Computed values

- Ca3Al2Ge2 (space group Immm), holes: r2SCAN+SOC (remark: The undoped crystal's own electrons and holes change the coefficient by 10 μV/K or more up to 10²¹ per cm³ at 300 K, up to 10²¹ at 600 K and up to 10²¹ at 900 K, and the second set's often at heavier doping and lower temperature too. Those values, of which some even have their sign reversed, hang on the overlap, and on giving electrons and holes the same relaxation time. r2SCAN can close a real gap. HSE06 gives these bands no gap) Seebeck coefficient S at T = 300 K and doping concentration 1e+19 cm⁻³ 0 μV K⁻¹